Simulation summary

formula & symmetry & case & functional & spread of the onset of absorption between polarisations with spin-orbit coupling [eV] & absorption coefficient at 589 nm with spin-orbit coupling [per μm] & limiting solar efficiency of a film 500 nm thick with spin-orbit coupling [%] & electronic permittivity by independent particles with spin-orbit coupling \\
\hline
Ba₈Bi₁₅PO₄₈ & #149 & gap: HSE06, wavelength: 589, thickness: 500 & r²SCAN with spin-orbit coupling, by independent particles and with the shift to HSE06's gap & 0.16 & 0 & 3.5 & 4.00 \\